Calculated properties

r2SCANh predicts that TlRbI6 (space group Pmn21, no. 31) has a calculated bandgap of 2.5 eV. r2SCAN meta-GGA gives a (1 0 1)-oriented Cu2PrSi2 surface (space group I4/mmm, no. 139) a work function of 2.6 eV.